Calculations on monoclinic C₁₀H₁₀Br₄ (space group P2₁/c) with rVV10 yield a lowest optical phonon at the zone centre (negative if imaginary) of 28.26 cm⁻¹. With PBEsol, we obtain for tetragonal Cu4 Mn1 S5 (space group I4̄) (-1% isotropic strain within the (001) plane) a calculated band gap of 0.0 eV.